{"compound": "Sr₂AgSb", "space_group": "Amm2, No. 38", "method": "r²SCAN+rVV10", "plasma frequency [eV]": 0.57, "rms Fermi velocity [×10⁵ m/s]": 1.96, "resistivity times mean free path [×10⁻¹⁶ Ω m²]": 326, "lowest plasma frequency [eV]": 0.46, "highest plasma frequency [eV]": 0.69, "resistivity times mean free path along best axis [×10⁻¹⁶ Ω m²]": 245}
{"compound": "Cu₃AuAl₂", "space_group": "C2/m, No. 12", "method": "r2SCAN meta-GGA", "plasma frequency [eV]": 6.35, "rms Fermi velocity [×10⁵ m/s]": 9.93, "resistivity times mean free path [×10⁻¹⁶ Ω m²]": 12.5, "lowest plasma frequency [eV]": 5.62, "highest plasma frequency [eV]": 6.93, "resistivity times mean free path along best axis [×10⁻¹⁶ Ω m²]": 10.8}
{"compound": "Hf₂CuZn₃", "space_group": "Pmm2, No. 25", "method": "r2SCAN meta-GGA", "plasma frequency [eV]": 4.82, "rms Fermi velocity [×10⁵ m/s]": 4.62, "resistivity times mean free path [×10⁻¹⁶ Ω m²]": 10.3, "lowest plasma frequency [eV]": 3.99, "highest plasma frequency [eV]": 5.84, "resistivity times mean free path along best axis [×10⁻¹⁶ Ω m²]": 6.91}
{"compound": "Sr₂MgPt₄Sn₃", "space_group": "P4̄m2, No. 115", "method": "r2SCAN meta-GGA", "plasma frequency [eV]": 4.43, "rms Fermi velocity [×10⁵ m/s]": 5.75, "resistivity times mean free path [×10⁻¹⁶ Ω m²]": 15.2, "lowest plasma frequency [eV]": 3.68, "highest plasma frequency [eV]": 4.76, "resistivity times mean free path along best axis [×10⁻¹⁶ Ω m²]": 12.9}
{"compound": "Ni₆AlAs", "space_group": "P4/mmm, No. 123", "method": "r2SCAN meta-GGA", "plasma frequency [eV]": 2.23, "rms Fermi velocity [×10⁵ m/s]": 1.98, "resistivity times mean free path [×10⁻¹⁶ Ω m²]": 22.6, "lowest plasma frequency [eV]": 2.20, "highest plasma frequency [eV]": 2.25, "resistivity times mean free path along best axis [×10⁻¹⁶ Ω m²]": 22.2}
{"compound": "CoTaSe4", "space_group": "Pmn21", "method": "r²SCAN+rVV10", "plasma frequency [eV]": 0.48, "rms Fermi velocity [×10⁵ m/s]": 1.51, "resistivity times mean free path [×10⁻¹⁶ Ω m²]": 359, "lowest plasma frequency [eV]": 0.18, "highest plasma frequency [eV]": 0.74, "resistivity times mean free path along best axis [×10⁻¹⁶ Ω m²]": 165}
{"compound": "La₂Fe₂₅P₁₂", "space_group": "Pbam, No. 55", "method": "r2SCAN meta-GGA", "plasma frequency [eV]": 1.42, "rms Fermi velocity [×10⁵ m/s]": 1.43, "resistivity times mean free path [×10⁻¹⁶ Ω m²]": 39.7, "lowest plasma frequency [eV]": 0.81, "highest plasma frequency [eV]": 2.06, "resistivity times mean free path along best axis [×10⁻¹⁶ Ω m²]": 21.3}
{"compound": "Y₂CoAl", "space_group": "P4/mmm, No. 123", "method": "r2SCAN meta-GGA", "plasma frequency [eV]": 3.33, "rms Fermi velocity [×10⁵ m/s]": 5.02, "resistivity times mean free path [×10⁻¹⁶ Ω m²]": 23.0, "lowest plasma frequency [eV]": 1.50, "highest plasma frequency [eV]": 3.94, "resistivity times mean free path along best axis [×10⁻¹⁶ Ω m²]": 16.6}
{"compound": "Cu₃ZrSe₄", "space_group": "P4̄3m, No. 215", "method": "r2SCAN meta-GGA", "plasma frequency [eV]": 2.18, "rms Fermi velocity [×10⁵ m/s]": 2.04, "resistivity times mean free path [×10⁻¹⁶ Ω m²]": 22.2}
{"compound": "Mg₆GaSi₂", "space_group": "Immm, No. 71", "method": "r2SCAN meta-GGA", "plasma frequency [eV]": 4.35, "rms Fermi velocity [×10⁵ m/s]": 6.47, "resistivity times mean free path [×10⁻¹⁶ Ω m²]": 18.3, "lowest plasma frequency [eV]": 3.63, "highest plasma frequency [eV]": 5.40, "resistivity times mean free path along best axis [×10⁻¹⁶ Ω m²]": 13.6}
{"compound": "TiPdZnAl", "space_group": "F4̄3m, No. 216", "method": "r2SCAN meta-GGA", "plasma frequency [eV]": 4.40, "rms Fermi velocity [×10⁵ m/s]": 5.02, "resistivity times mean free path [×10⁻¹⁶ Ω m²]": 12.9}
{"compound": "Mg6Cu6Zn", "space_group": "P6/mmm", "method": "r2SCAN meta-GGA", "plasma frequency [eV]": 6.38, "rms Fermi velocity [×10⁵ m/s]": 8.97, "resistivity times mean free path [×10⁻¹⁶ Ω m²]": 11.3, "lowest plasma frequency [eV]": 6.14, "highest plasma frequency [eV]": 6.84, "resistivity times mean free path along best axis [×10⁻¹⁶ Ω m²]": 10.6}
{"compound": "Ta2PtSe6", "space_group": "C2/m", "method": "r²SCAN+rVV10", "plasma frequency [eV]": 2.37, "rms Fermi velocity [×10⁵ m/s]": 4.10, "resistivity times mean free path [×10⁻¹⁶ Ω m²]": 38.7, "lowest plasma frequency [eV]": 0.79, "highest plasma frequency [eV]": 3.35, "resistivity times mean free path along best axis [×10⁻¹⁶ Ω m²]": 21.5}
{"compound": "BaSrZnIn", "space_group": "F4̄3m, No. 216", "method": "r2SCAN meta-GGA", "plasma frequency [eV]": 4.22, "rms Fermi velocity [×10⁵ m/s]": 5.00, "resistivity times mean free path [×10⁻¹⁶ Ω m²]": 16.0}
{"compound": "MgTiNiCu", "space_group": "F4̄3m, No. 216", "method": "r2SCAN meta-GGA", "plasma frequency [eV]": 4.58, "rms Fermi velocity [×10⁵ m/s]": 3.76, "resistivity times mean free path [×10⁻¹⁶ Ω m²]": 9.17}
{"compound": "MgIr₃Al₂", "space_group": "P4/mmm, No. 123", "method": "r2SCAN meta-GGA", "plasma frequency [eV]": 6.13, "rms Fermi velocity [×10⁵ m/s]": 11.0, "resistivity times mean free path [×10⁻¹⁶ Ω m²]": 14.6, "lowest plasma frequency [eV]": 5.50, "highest plasma frequency [eV]": 6.43, "resistivity times mean free path along best axis [×10⁻¹⁶ Ω m²]": 13.2}